When ScInGaCrO6 in R3 is calculated with r²SCAN+rVV10, the maximum local spin moment is 2.560 μ_B. We ran DFT-PBEsol on InPd2Mn in I4/mmm, No. 139 and found that its orbital moment of the most magnetic element is 0.017 μ_B. We ran TPSS on InAu3 in Pmmn, No. 59 (under biaxial strain of +2.25% in the (001) plane) and found that its DOS within ~0.2 eV of E_F is 0.329 states/eV per atom. When LaLi2RbCl6 in R-3, No. 148 is calculated with DFT-PBEsol, the second-order elastic constant C33 is 22.18 GPa, the second-order elastic constant C44 is 5.36 GPa, the Hill-averaged Poisson ratio is 0.296, the v_L (polycrystal) is 3.142 km/s, the S-wave velocity of the polycrystalline material is 1.693 km/s and the Debye characteristic temperature from elastic data is 181.0 K. We ran DFT-PBEsol on ordered Si1.5Ge0.5C in Cmc21, No. 36 (+0.5% axial strain in the [100] direction) and found that its m_h* (harmonic average over directions) is 0.674 m_e, its total energy per atom referenced to zero strain is 0.250 meV per atom and its stress along the uniaxial loading direction (positive for tension) is 1.476 GPa. When Ge3SeTe2 in Pmmn, No. 59 (+2.4% axial strain in the [100] direction) is calculated with DFT-r2SCAN, the total energy per atom referenced to zero strain is 3.223 meV per atom and the stress along the uniaxial loading direction (positive for tension) is 1.787 GPa. When beta-cristobalite SiO2 in I-42d, No. 122 (under biaxial strain of +1.2% in the (100) plane) is calculated with non-SCC DFTB (tight binding), the total energy per atom referenced to zero strain is 1.491 meV per atom and the mean in-plane stress σ_∥ (positive = tensile) is 1.400 GPa. We ran DFT-PBEsol on Zn2Mn3Y3N2 in R-3m, No. 166 and found that its DOS within ~0.4 eV of E_F is 0.672 states/eV per atom, its degree of spin polarisation around E_F is -16.61 % and its maximum local spin moment is 2.854 μ_B.